According to harmonic transition-state theory on r2SCAN+rVV10//rev-vdW-DF2, the reaction CH3CHCHC* → CH2CHCHC* + H* on Mo/Si-terminated tetragonal MoSi2(110) (remark: the same calculation in rev-vdW-DF2 missed its lab check on barriers) has a log10 of the rate constant of the forward reaction in s⁻¹ at 200 °C of 1.9, a log10 of the rate constant of the forward reaction in s⁻¹ at 300 °C of 3.8, a log10 of the rate constant of the forward reaction in s⁻¹ at 400 °C of 5.1 and a log₁₀(k_−1/s⁻¹), reverse step, per site with θ = 1 for each reacting adsorbate, T = 300 °C of 6.4.